Compound  System  Functional  Remark  Result
(111)-oriented silicon with H termination (1 H per surface Si)  reaction Si-H* + ZrCl4 → Si-ZrCl3* + HCl (ligand exchange on a hydrogen-ended surface), simulation box cross-sectional area: 1.15 nm2  HSE06-D3(BJ)//r2SCAN+rVV10 with a ωB97M-V cluster correction  not checked against measurements  pre-reaction adsorption energy (negative = energetically favorable) -0.54 eV; reaction energy with reactants and products at infinite separation 1.27 eV; energy of reaction with all products still adsorbed, relative to the isolated reactants 1.11 eV; energy cost of releasing the product molecule from the surface into the gas phase 0.16 eV
OH-terminated amorphous SiO$_2$ (4.1 OH/nm²)  reaction O-H* + SiMe3(NEt2) → O-SiMe3* + HNEt2 (first ligand exchange), slab model with a 1.45 nm² lateral cell  HSE06-D3(BJ)//r2SCAN+rVV10  not checked against measurements; one patch of a glass that a learned potential made; the reference surface relaxed to a lower form  ΔE$_{ads}$ before reaction (negative if bound) -1.10 eV; energy of the separated products relative to the separated reactants -1.03 eV; reaction energy ΔE, separated reactants → separated products, at the most favorable site found -1.13 eV; E(adsorbed products) − E(separated reactants), before desorption -1.67 eV; E$_{des}$ (product) 0.64 eV
H/Si(001)-(2×1), H-covered everywhere but the reaction site  reaction Si3H8(g) → Si2H5* + SiH3* (dissociative adsorption) at the two atoms of one dimer (bare Ge and bare Ge), slab model with a 2.36 nm² lateral cell  HSE06-D3(BJ)//r2SCAN+rVV10  not checked against measurements  ΔE$_{ads}$ before reaction (negative if bound) -0.78 eV; product energy referenced to the separated reactants -2.57 eV